With optB88-vdW//rev-vdW-DF2, we obtain for Ti3B4 [Immm, No. 71] (remark: not checked against measurements) a Δ_fH at T = 298 K within the harmonic approximation of -0.937 eV/atom.
Calculations on H interstitial in amorphous In-Ga-Zn-O (In:Ga:Zn = 1:3:2) (per-site values, averaged) with HISS (remark: a learned potential made the glass; not checked against measurements) yield a depth of the (+1/-1) level below the conduction band edge with only the hydride included in charge state -1 of -0.25 eV.
With HSE06 ΔSCF on r²SCAN+rVV10 geometries, we obtain for a surface O atom (bonded to 2 Si, and to Mo of the adsorbate; 0.8 Å below the adsorbate-free surface's top heavy atom; one of 2 alike) beside reacted Mo(NMe2)4 (split into C6H18MoN3 (on O) and C2H6N (on Si)) on dried amorphous SiO2 surface with strained, exposed Si and a free OH density of 1.4 nm⁻² (surface concentration Γ = 0.69 nm⁻²) (remark: its lab check passed, but had no case like this; one small patch, and a learned potential made the glass; the surface is metastable, as it has a lower form; other products may be lower; less sure, as electrons probably drifted into a level that the hole pulls down) a BE(O 1s) relative to E_vac of the surface prior to adsorption (single-line experimental calibration) of 537.86 eV and a XPS chemical shift of O 1s from the substrate component of -0.30 eV.
Calculations on interstitial Zn in α-Si3N4 [P31c] with HSE06 (remark: a lower state may be missing; this method missed its lab check on levels) yield an E_ZPL (electron capture, initial charge +2) of 3.39 eV, a Franck–Condon shift for electron capture at charge +2 of 1.05 eV, a mean energy of the phonons coupled to electron capture by a center of charge +2 of 65 meV, a lower bound on the Huang–Rhys factor S for electron capture in charge state +2 of 16.1, a classical activation energy for non-radiative electron capture by a centre of charge +2 of 1.31 eV and a photoluminescence peak energy for radiative recombination of a conduction-band electron with the defect in charge state +2 of 2.34 eV.
With a collision-limit estimate on PBE0-D3(BJ) with Lindemann falloff, we obtain for the gas-phase reaction CH2NH → CH2N + H (remark: not checked against measurements) an upper-limit log10 k (k in s⁻¹) at 300 °C with 100 Pa of N2 as bath gas of -19.4.
Calculations on P42/nmc tetragonal HfO2, Ca on 6.25% of cation sites, compensating O vacancies on 3.12% of O sites (Hf30Ca2O62 SQS supercell, one configuration, matched to the polar phase's (111) plane at -2% biaxial strain, own lowest-energy orientation) with r²SCAN+rVV10 (remark: the tetragonal cell is distorted, and is tetragonal only on average) yield an average volume per cation of 32.96 Å^3 and an average in-plane stress (positive = tensile, negative = compressive) of -3.8 GPa.
With r²SCAN+rVV10, we obtain for the reaction HCl(g) → Cl(surface) + 1/2 H2(g) on Cl-covered Al(100) at a coverage of 6.3 Cl atoms/nm², starting from the clean surface (surface area of 1.27 nm² per cell) (remark: this method missed its lab check; a rebuilt layer, which a real surface needn't reach) an average reaction energy from zero to this coverage of -1.43 eV.
With RPBE//rev-vdW-DF2, we obtain for the elementary step SiCl(CH3)3* + * → Si(CH3)3* + Cl* on Ru(0001) an E_a,app (from the gas-phase reactant) of 1.14 eV.
With r²SCAN, we obtain for a Ga dangling bond (backed by three N) with added H near the interface of SiO2 on GaN(1-100) (at a depth of 0.6 Å in the GaN from interface 1) (remark: one site in one model; shallow levels aren't counted; a lower structure may be missing; the passivant doesn't stay bonded at the defect; the defect moves or rebonds away from this site) a preferred charge state in the p-type limit (Fermi level at the GaN VBM) of 2 e and a stable defect charge state at E_F = E_C of GaN of 0.00 e.
With r²SCAN+rVV10//rev-vdW-DF2, we obtain for CN adsorbed on Ru/Si-terminated CsCl-type RuSi(110) (in-plane cell area 0.97 nm²) (remark: not checked against measurements) an average formation energy per adsorbate at a coverage of 1.0 nm⁻², relative to gas-phase CH4, NH3 and H2 of 2.94 eV, an average formation energy per adsorbate at a coverage of 3.1 nm⁻², relative to gas-phase CH4, NH3 and H2 of 3.00 eV and an average formation energy per adsorbate at a coverage of 4.1 nm⁻², relative to gas-phase CH4, NH3 and H2 of 3.00 eV.
Calculations on HF-induced Si–Si bond scission in the silicon model cluster SiH2F–SiH3 in the aqueous phase (3 extra explicit H2O, [etchant] = 1 M, associative pathway) with ωB97M-V/SMD//B3LYP-D4 (remark: this method missed its lab check) yield an electronic energy of the reactant complex relative to the isolated reactants of -24.0 kJ/mol, a ΔE‡_el (separated reactants → TS1, Si-F bond formation) of -20.6 kJ/mol, an electronic energy of the intermediate adduct with respect to the isolated reactants of -26.2 kJ/mol, an electronic energy of the second transition state relative to the separated reactants (Si-Si breaks and H transfer) of 37.5 kJ/mol and an electronic energy of the post-reaction complex with respect to the separated reactants of -144.7 kJ/mol.
With rev-vdW-DF2, we obtain for Mo(PF3)3 adsorbed on the Mo(110) surface a net charge of the adsorbed species by Bader analysis of -0.95 e, a change in work function due to adsorption of one adsorbate per 1.75 nm² of 0.31 eV and a highest harmonic vibrational frequency of the adsorbate of 803 1/cm.
With r²SCAN, we obtain for an O atom (bonded to 3 Ga at 1.83 to 1.95 Å) in amorphous In-Ga oxide (In:Ga = 1:2) (defect-free, quenched sample 2) (remark: such values missed their lab check; a learned potential made the glass) a C_Q (e²qQ/h) of ¹⁷O of 6.08 MHz and a η (EFG) of 0.28.
Calculations on the aqueous equilibrium [Ba(H2O)9]²⁺ + H3SiO4⁻ ⇌ [Ba(H3SiO4)(H2O)7]⁺ + 2 H2O (ligand, in any protonation state: silicate) with ωB97M-V/SMD//B3LYP-D4 with 12 explicit outer waters (remark: this method missed its lab check; the method's mean absolute error on like measurements is 1.8 log units) yield a log stability constant (log₁₀ K) at 25 °C of -3.9 and a Δ_rG° at 25 °C of 22.2 kJ/mol.
With r²SCAN, we obtain for an O atom (bonded to 1 In and 2 Ga; 2.86 Å from the defect) at interstitial H (charge -1; as a hydroxyl; nearest metals In at 2.6 Å, Ga at 2.6 Å, Ga at 3.1 Å, In at 3.3 Å and Ga at 3.4 Å) in low-density a-InGaZnO4 (ρ = 5.53 g/cm³) (remark: such values missed their lab check; a learned potential made the glass; metals trap two of the electrons, and in HSE06 such forms are almost never as stable as charge +1) a C_Q (e²qQ/h) of ¹⁷O of 6.00 MHz and a η (EFG) of 0.18.
Calculations on an O atom (bonded to 2 In, 1 Ga and 1 Zn; 2.93 Å from the defect) at an O vacancy (charge +2; the missing O was bonded to 2 In, 1 Ga and 1 Zn; nearest metals Zn at 2.0 Å, In at 2.3 Å, In at 2.4 Å, Ga at 2.5 Å and Ga at 2.7 Å) in amorphous In-Ga-Zn oxide (In:Ga:Zn = 4:2:3) with r²SCAN (remark: such values missed their lab check; a learned potential made the glass) yield a C_Q (e²qQ/h) of ¹⁷O of 2.91 MHz and a η (EFG) of 0.55.
Calculations on a C atom (bonded to 3 H and Al; one of 2 alike) of intact adsorbed AlHMe2 on hydroxyl-terminated α-Al2O3(0001) at a bridging OH coverage of 15.3 nm⁻² (surface concentration Γ = 0.73 nm⁻²) with r²SCAN on r²SCAN+rVV10 geometries yield a ground-state Bader charge of C of -0.70 e, a QTAIM charge of C in the presence of the core hole, including the hole's charge of -1.35 e, a change in adsorbate Bader electron population from the ground state to the core-hole state (overestimates electron transfer) of 0.09 and a range of initial-state C 1s core-level shifts among like atoms (max − min) of 0.19 eV.
Calculations on the reaction Si2H6(g) + H* → SiH3* + SiH4(g) (exchange with a surface group; the molecule's Si atom gives one of its own H atoms to the leaving group, and takes the surface's) at a surface Si atom on H/Si(001)-(2×1) with one subsurface Ge atom under the active site (A = 2.36 nm² per surface cell) with transition-state theory on RPBE//r²SCAN+rVV10 (remark: not checked against measurements) yield a log10(rate/s⁻¹) per free site from the gas at 1 Torr, 400 °C of -12.5, a log10(rate/s⁻¹) per free site from the gas at 1 Torr, 600 °C of -9.0, a log10(rate/s⁻¹) per free site from the gas at 1 Torr, 800 °C of -6.8 and a log10(rate/s⁻¹) per free site from the gas at 1 Torr, 1000 °C of -5.2.
With r²SCAN ΔSCF on r²SCAN+rVV10 geometries, we obtain for an I atom (in I3Ti; bonded to Ti, and to Si of the surface; one of 2 alike) of reacted TiI4 (split into I3Ti (on Si) and I (on Si)) on bare Si(100), with buckled dimers (p(2×2)) (coverage 0.85 per nm²) (remark: its lab check passed, but had no case like this; other products may be lower) a BE(I 3d5/2) relative to E_vac of the surface prior to adsorption (single-line experimental calibration) of 625.05 eV.
With r²SCAN+rVV10, we obtain for TiN(111), with a full layer of O in the places of the next N, after adsorbing 12.9 F per nm² (surface area of 0.93 nm² per cell) (remark: a rebuilt layer, which a real surface needn't reach; from a provisional projection) a mean pre-modification ICOHP of the unbroken back bonds to O for a lifted surface Ti atom that binds 3 added F of -4.21 eV and an ICOHP_avg of retained Ti–O back bonds following the modification step (lifted surface Ti coordinated by 3 introduced F) of -3.92 eV.
Calculations on an O atom (bonded to 3 Ga; 3.28 Å from the defect) at interstitial H (charge -1; as a hydroxyl; nearest metals In at 2.4 Å, Ga at 2.5 Å, In at 2.5 Å, In at 2.7 Å and Ga at 3.0 Å) in amorphous In-Ga oxide (In:Ga = 1:1) with HSE06 on r²SCAN geometries (remark: such values missed their lab check; a learned potential made the glass; metals trap two of the electrons, and in HSE06 such forms are almost never as stable as charge +1; includes a lasting rearrangement of the glass) yield a C_Q (e²qQ/h) of ¹⁷O of 5.67 MHz.
Calculations on an O atom (bonded to C and Hf; accepting an H bond from O) of intact adsorbed Hf(OMe)4 on (-111)-oriented monoclinic HfO2 after surface hydroxylation (2.3 × 10¹⁴ terminal and 2.3 × 10¹⁴ bridging OH groups/cm²) (surface concentration Γ = 0.76 nm⁻²) with r²SCAN+rVV10 (remark: a bond of the surface opens) yield a d(O–C) of 1.42 Å, a d(O–Hf) of 2.04 Å, a d(H···A) of the H-bond accepted from O of 1.68 Å and a z − z(top heavy atom of the adsorbate-free surface) of 1.1 Å.
Calculations on the elementary step CH2NH2* + * → CHNH2* + H* on W(110) with optB88-vdW//rev-vdW-DF2 (remark: not checked against measurements) yield a surface reaction energy ΔE, each adsorbate in its own cell of -0.35 eV.
Calculations on Er-doped anatase TiO2 with 2 Er substituting for Ti and 1 oxygen vacancy per 16 formula units (lowest in energy of the arrangements tried, relaxed to σ_ij = 0, P1 space group, ideal anatase frame with a ≤ b, one domain, fixed-strain response at 0 K) with r²SCAN+rVV10 with PBEsol's Born charges and ε∞ (remark: this method missed its lab check; the anatase cell is probably only metastable; functionals disagree on whether it's polar; the cell is polar, so this may be a frozen ferroelectric's response) yield a static relative permittivity ε_r (lowest principal value) of 23.7, an intermediate principal static dielectric constant of 47.6 and a largest principal component of the total (electronic + ionic) static dielectric tensor of 58.0.